Compound & Symmetry & Case & Functional & Remark & Result & experimental value \\
\hline
R8 silicon & R$\bar{3}$, No. 148 & - & LDA & doubtful & Debye temperature Θ$_{D}$ from the average sound velocity 646.9 K & Si (Fd-3m): Debye temperature = 640 K (bulk value) \\
orthorhombic ordered Zr$_{0.5}$Ti$_{0.5}$N & Cmmm, No. 65 & (010) biaxial strain, ε = -1% & r2SCAN & - & average DOS within approximately ±0.4 eV of the Fermi level 0.374 states/eV per atom; strain energy E$_{s}$ 3.985 meV per atom; average in-plane stress (tensile positive) -5.550 GPa & - \\